Calculated properties

According to PBEsol, an isolated sheet of VS2 (vanadium disulfide) (in-plane uniaxial ε = +3%, ⊥ shortest lattice translation) has an average DOS within approximately ±0.2 eV of the Fermi level of 0.780 states/eV per atom and a uniaxial stress (tension positive) of 2.751 N/m.
According to MACE-MPA-0 (machine-learned potential), Ga3PSb2 (I-4m2) (on the lattice of Ga3AsSb2) has a polycrystalline shear modulus in the Voigt-Reuss-Hill approximation of 28.82 GPa, a Hill-averaged Young's modulus of 71.47 GPa, a c11 of 85.76 GPa, a c12 of 13.62 GPa, a c13 of 34.85 GPa and a c33 of 74.89 GPa.
According to PBE0, CsRbYTlCl6 (#216) has a calculated direct gap Eg,dir of 5.675 eV.
At the PBE+D3(BJ) level, SnSeTe (#156) (cell parameters taken from PtSeTe) shows an average DOS within approximately ±0.2 eV of the Fermi level of 0.373 states/eV per atom, a mean Fermi speed of 9.569 10⁵ m/s, a c11 of 178.1 GPa, a c12 of 112.5 GPa, a c13 of 149.8 GPa and a c33 of 137.6 GPa.